DFT results

According to DFT-r2SCAN, RbZn2(BO3)Br2 (No. 155) has a dE_g/dP of 72.2 meV/GPa, a theoretical band gap volume deformation potential of -2.17 eV, a theoretical volume deformation potential of the minimum direct band gap of -2.33 eV and an inverse volume compressibility of 30.1 GPa.

According to DFT-r2SCAN, LaMg4Ga3 (P4/mmm) has an elastic stiffness C11 of 99.8 GPa, an elastic stiffness C12 of 32.7 GPa, an elastic stiffness C13 of 30.1 GPa, an elastic stiffness C33 of 103 GPa, an elastic stiffness C44 of 43.5 GPa and an elastic stiffness C66 of 39.6 GPa.

At the r²SCAN shifted to the HSE06 gap+SOC level, BiTeBr (No. 186) shows a n⊥c (λ = 589 nm) of 3.76 and a refractive index at 589 nm for light polarized along c of 3.52.

At the DFT-r2SCAN level, Cm2Sn2O7 (No. 227) shows an atomic volume of 13 A^3/atom.

At the r²SCAN+rVV10 shifted to the HSE06 gap level, CsAg2SbCl6 (No. 146) shows a n⊥c (λ = 589 nm) of 2.04 and a refractive index at 589 nm for light polarized along c of 2.01.

At the DFT-r2SCAN level, Pd6Au2Ga (No. 136) shows an interband part of Im ε(ω) at a photon energy of 0.5 eV of 73, an interband part of Im ε(ω) at a photon energy of 0.75 eV of 42, an interband part of Im ε(ω) at a photon energy of 1 eV of 35, an interband part of Im ε(ω) at a photon energy of 1.25 eV of 28, an interband part of Im ε(ω) at a photon energy of 1.5 eV of 24 and an interband part of Im ε(ω) at a photon energy of 2 eV of 18.

According to DFT-r2SCAN, LaCu6 (No. 62) has a NN Cu–Cu separation of 2.45 Å and a nearest-neighbour La–Cu distance of 2.91 Å.

At the DFT-r2SCAN level, Sc2Mg3Fe2 (Cmmm) shows a ⟨μ_spin(Fe)⟩ including induced moments of 1.72 Bohr magnetons.

At the DFT-r2SCAN level, Y3Ag4Ga2 (No. 12) shows an interband part of Im ε(ω) at a photon energy of 0.5 eV of 70, an interband part of Im ε(ω) at a photon energy of 0.75 eV of 52, an interband part of Im ε(ω) at a photon energy of 1 eV of 40, an interband part of Im ε(ω) at a photon energy of 1.25 eV of 26, an interband part of Im ε(ω) at a photon energy of 1.5 eV of 19 and an interband part of Im ε(ω) at a photon energy of 2 eV of 11.

At the DFT-r2SCAN level, CaLa2Pt4Ge3 (No. 115) shows a mean Bader charge on calcium atoms of 1.29 e, a mean Bader charge on lanthanum atoms of 1.64 e, a mean Bader charge on platinum atoms of -1.18 e and a mean Bader charge on germanium atoms of 0.05 e.

According to DFT-HSE06, Cu2PtO4 (No. 12) has a theoretical bandgap of 1.4 eV.

According to r²SCAN+rVV10, KAcPo2 (R-3m) has a Po 6p PDOS per atom integrated over occupied states of 4.7 and an occupied Po 6p band center relative to the valence band maximum of -1.14 eV.

According to r²SCAN+rVV10, C14H10ClNO3S (No. 2) has an avg. Bader vol. (C) of 10.2 Å³, an avg. Bader vol. (H) of 6.4 Å³, an avg. Bader vol. (O) of 18.9 Å³, an avg. Bader vol. (N) of 11.2 Å³, an avg. Bader vol. (S) of 5.9 Å³ and an avg. Bader vol. (Cl) of 29.2 Å³.

At the DFT-HSE06 level, Ba2Ni2ClF7 (P21/m) shows a theoretical bandgap of 5.8 eV.

According to r²SCAN+SOC, FrLiPbS2 (No. 12) has a valence-band spin splitting of 0.00 meV, a spin-splitting coefficient αVB of 0.00 eV Å, a spin splitting ΔCB of 0.00 meV and a coefficient α of the linear-in-k spin splitting in the conduction band of 0.00 eV Å.

At the DFT-HSE06 level, C2H10BGa (P212121) shows a theoretical Eg (direct) of 6.65 eV and a theoretical band gap in the presence of spin-orbit coupling of 6.62 eV.

According to DFT-r2SCAN, Tb12Re5C15 (P-62m) has a (ρλ)_max (worst transport axis) of 62.7 ×10⁻¹⁶ Ω m².

At the DFT-r2SCAN level, Hf2Ti3Ir (P63/mmc) shows a magnetic moment per atom of 0.2 μ_B/atom.

At the DFT-r2SCAN level, Sc2CuGe (No. 11) shows a (ρλ)_max (worst transport axis) of 29.7 ×10⁻¹⁶ Ω m² and a transport spin polarization Pt of 31 %.

At the r²SCAN+U+rVV10 shifted to the HSE06 gap level, RbAgFeCl5 (No. 15) shows a zero-frequency electronic refractive index of 1.87, a high-frequency dielectric constant of 3.49, a 589 nm refractive index of 2.05, a Δn(λ → ∞) of 0.067, a refractive-index anisotropy at 589 nm of 0.800 and an energy at which direct absorption first reaches 1 per micrometre of 1.88 eV.

According to DFT-r2SCAN, Mg4Sn2Bi (No. 11) has a plasma frequency of 4.41 eV, an rms Fermi velocity ⟨v_F²⟩^(1/2) of 6.71 ×10⁵ m/s, a product of electrical resistivity ρ and carrier mean free path λ of 18.2 ×10⁻¹⁶ Ω m², a minimum plasma frequency of 3.36 eV, a largest principal value of ωp of 4.88 eV and a ρλ product along the best axis of 15.2 ×10⁻¹⁶ Ω m².

At the DFT-r2SCAN level, CaCu4In (No. 216) shows a shear modulus of 41.7 GPa, a Young modulus of 110 GPa, a Poisson's ratio σ of 0.31, a crystallographic density Dx of 7.32 g/cc, an inverse volume compressibility of 97.6 GPa and a universal anisotropy index A^U of 0.28.

At the DFT-r2SCAN level, CaTa2O6 (Pnma) shows a Ta 5d PDOS per atom integrated over occupied states of 2.3, an occupied Ta 5d band center relative to the valence band maximum of -3.43 eV, an O 2p PDOS per atom integrated over occupied states of 5.0 and an occupied O 2p band center relative to the valence band maximum of -1.99 eV.

According to DFT-r2SCAN, Pb3Ga3SbSi2O14 (No. 150) has a crystallographic density Dx of 6.63 g/cc.